First-principles data

r²SCAN+SOC run on CsIBr6 [C2/m] finished: valence spin splitting = 0.00 meV, valence spin splitting coefficient α = 0.00 eV Å, conduction spin splitting = 0.00 meV, conduction spin splitting coefficient α = 0.00 eV Å
r²SCAN+SOC run on C30H28Cl2N4O2Pt [P-1] finished: valence spin splitting = 0.00 meV, valence spin splitting coefficient α = 0.00 eV Å, conduction spin splitting = 0.00 meV, conduction spin splitting coefficient α = 0.00 eV Å
r²SCAN+SOC run on Pb2Cs2TeS2 [C2/m] finished: valence spin splitting = 0.00 meV, valence spin splitting coefficient α = 0.00 eV Å, conduction spin splitting = 0.00 meV, conduction spin splitting coefficient α = 0.00 eV Å
r²SCAN+SOC run on Li2Cs2SiSe4 [P-1] finished: valence spin splitting = 0.00 meV, valence spin splitting coefficient α = 0.00 eV Å, conduction spin splitting = 0.00 meV, conduction spin splitting coefficient α = 0.00 eV Å